Cu [Fm-3m], silicon impurity atom on the (111) facet, hcp-site silicon adatoms on the 11.7 Å wide terraces of non-reconstructed vicinal (332), spaced 7.6 Å apart parallel to the close-packed B step with triangular microfacets by DFT (PBEsol) → perpendicular distance d_⊥ above the bulk-terminated terrace 1.66 Å, minimum Si-Cu distance 2.26 Å
the gas-phase dissociation P(CF3)3⁻ → P(CF3)2⁻ + CF3 by ωB97M-V//ωB97X-D3(BJ) (remark: not checked against measurements) → 0 K dissociation energy 0.85 eV
MoCl4 on Zn-precovered Mo(110) (14.3 Zn/nm²), in-plane cell area 1.12 nm² by r2SCAN+rVV10//rev-vdW-DF2 (remark: the same calculation in rev-vdW-DF2 missed its lab check on clean surfaces) → binding energy to the surface (negative if bound) -2.86 eV
•N≡Ga3 center near the interface of Al2SiO5 on GaN(0001), 1.1 Å into the GaN from interface 2, the N face, (000-1), of GaN against Al2SiO5, total charge +1, reaction: among the atoms of N-H + H on an anion, a step that breaks N-H, Al-O, O-H, O-Al, Al-O and Al-O and forms N-H, Al-O, O-Al, Al-O, O-Al and O-H by hybrid DFT (HSE06) (remark: one path at one site in one model; a more direct path may be much lower; an end point may not be fully relaxed; more than one step, with one saddle converged; not checked against measurements) → activated-complex energy relative to an isolated uncharged dangling bond, H2 in vacuum and a hole at the GaN valence-band top -2.90 eV
wurtzite GaN with Zn on 8.33% of the cation sites and Si on 8.33% of the cation sites, (0001) film at 0% biaxial strain, one quasi-random Ga40Zn4Si4N48 cell by r2SCAN+rVV10 → effective coordination number around Ga 3.9, mean bond distance of Ga to its bonded neighbours 1.938 Å, effective coordination number around Zn 4.0, mean bond distance of Zn to its bonded neighbours 2.009 Å, effective coordination number around Si 4.0, mean bond distance of Si to its bonded neighbours 1.783 Å
β-Si3N4(0001) covered with NH2 (6.0 nm⁻²) and NH (6.0 nm⁻²), band of the antisymmetric C-H stretch of CH3 bonded to Si (6 modes per cell) at the reacting site after the step N-H* + SiMe3Cl → N-SiMe3* + HCl, in-plane cell area of 1.5 nm² by r2SCAN+rVV10 (remark: such values missed their lab check in r2SCAN+rVV10; the product may have lower forms) → ω_harm (intensity-weighted mean) 3090 cm^-1, anharmonic vibrational frequency in the Morse approximation 2962 cm^-1, harmonic frequency of the deuterated isotopologue (D replacing H) 2285 cm^-1
*CH3NCH2 + *O → *CH3NCH + *OH on W(110) by harmonic transition-state theory on optB88-vdW//rev-vdW-DF2 (remark: the same calculation in rev-vdW-DF2 missed its lab check on barriers) → log₁₀(k_1/s⁻¹), forward step, per site with θ = 1 for each adsorbed reactant, T = 200 °C -3.3, log₁₀(k_1/s⁻¹), forward step, per site with θ = 1 for each adsorbed reactant, T = 300 °C -0.4, log₁₀(k_1/s⁻¹), forward step, per site with θ = 1 for each adsorbed reactant, T = 400 °C 1.6, 300 °C reverse rate constant per site at unit coverages, log10(k/s⁻¹) 4.7
Ni3Si [Pm-3m], O trapped at a vacancy of Si, O next to 4 Ni by DFT (r2SCAN) → minimum O-Ni distance 1.92 Å, off-center displacement of O from the vacancy at the nearest ideal Si site 0.89 Å
underdense amorphous InGaZnO4 of density 5.53 g/cm³, Zn atom (neighbours O at 1.93, 1.98, 2.06 and 2.13 Å; nearest metal Zn at 2.80 Å; 3.3 Å from the defect) at interstitial H (charge +1; as a hydroxyl; nearest metals In at 2.5 Å, Zn at 2.6 Å, Zn at 2.8 Å, Ga at 2.9 Å and Zn at 3.2 Å) by DFT (r2SCAN) (remark: not checked against measurements; a learned potential made the glass; without the cell's charged background, about 0.2 eV higher per unit of positive charge; with the core hole its sign may differ) → Zn 1s XPS binding energy shift (initial-state approximation) referenced to the mean of all Zn sites in the defect-free film 0.65 eV, initial-state contribution to the Zn 1s binding energy shift, referenced to the same atom with no defect present -0.46 eV
transition state in the aqueous cleavage of the Si-O bond of Si(CH3)3-OSiH3 (a cluster model of a low-k organosilicate) by two HF, 3 further explicit waters, etchant at 1 mol/L, its parts already together, direct path with no adduct; at this point: Si-F forms, Si-O breaks and 5 H transfers by B3LYP-D4/C-PCM → r(Si–O_leaving) 1.982 Å, unsigned wavenumber of the imaginary mode 162 cm^-1, Si···F distance for the bond being formed 1.900 Å, forming bond–leaving group bond angle 178 deg
c-BN, silicon replacing nitrogen, defect charge +2, spin moment 3 μ_B, phonon-electron scattering not included by PBEsol (partly with r2SCAN force constants) + T-matrix and Boltzmann transport (remark: the same calculation in r2SCAN missed its lab check on dopants that give free carriers; the defect's scattering is probably a little low; leaves out scattering by the defect's spin or reorientation; from a small supercell, whose images affect the defect strongly) → κ_L at 300 K with 1 × 10¹⁷ defects/cm³ 866 W m-1 K-1, lattice thermal conductivity (LTC) with 1 × 10^18 defects/cm^3 at T = 300 K 845 W m-1 K-1, phonon contribution to the thermal conductivity at 300 K with 1 × 10¹⁹ defects per cm³ 722 W m-1 K-1, 300 K lattice thermal conductivity at a defect density of 1E20 cm-3 419 W m-1 K-1, phonon thermal conductivity at 300 K and a defect density of 1 × 10²¹ cm⁻³ 171 W m-1 K-1
gaseous tris(dimethylamido)aluminium dimer ([Al(NMe2)3]2), N atom (bonded to 2 C and Al; one of 4 alike), isolated molecule by HSE06 ΔSCF on r2SCAN+rVV10 geometries (remark: its lab check passed, but lacked some of these elements) → E_B(N 1s) (E_vac = 0, calibrated to one experimental line) 402.96 eV, N 1s XPS peak shift in binding energy, referenced to N with 3 bonded H neighbours in NH3 vapour -2.56 eV
gas-phase HfF4 + SiH3 → HfF3 + SiH3F abstraction transition state, doublet PES by ωB97X-D3(BJ) → distance between the Hf and F atoms of the bond being broken 2.15 Å, Mayer bond order of the breaking Hf–F bond 0.41, incipient Si–F bond distance 1.84 Å, Mayer bond order between the bond-forming Si and F atoms 0.57
zinc-blende CdS [F-43m], C on S's site by r2SCAN with HSE06 band edges (remark: a further charge may be stable) → upper limit of the stable charge-state range 0.00 e
monoclinic HfO2, oxygen self-interstitial, μ_tot(q = +1) = 1 μB, μ_tot(q = 0) = 0 μB by DD-r2SCAN (remark: from an extrapolated curve; such values missed their lab check) → lattice relaxation energy in charge state +1, starting from the relaxed structure of charge state 0 1.39 eV
titanium-doped ZrO2, antipolar orthorhombic phase (Pbca), dopant concentration 6.25% of cation sites, Zr30Ti2O64 SQS supercell, one configuration, matched to the polar phase's (111) plane at +2% biaxial strain, own lowest-energy orientation by HSE06 on r2SCAN+rVV10 geometries (remark: not checked against measurements) → highest occupied state relative to that of the polar Pca2_1 film (anion alignment) -0.02 eV, CBM position referenced to the CBM of the polar Pca21 film, using anion alignment -0.23 eV